DFT results

crystal & symmetry & case & method & result \\
\hline
Hf3SiC & Cmcm & (130) surface & RPBE & H adsorption energy (RPBE) -1.25 eV \\
trigonal Ti2V4O9 & No. 165 & (0001) face & r2SCAN+U & surface energy σ 1.6 J/m² \\
YTi2Pd9 & P4/mmm & - & r2SCAN & ρ 10.18 g/cc; decomposition energy ΔE_d (compound minus competing phases) -2 meV/atom; cohesive energy 4.94 eV/atom; density of states at the Fermi energy 0.14 per eV per atom \\
hexagonal Ca4Mg3H14 & No. 189 & - & r2SCAN & average volume per atom 11 Å³ per atom \\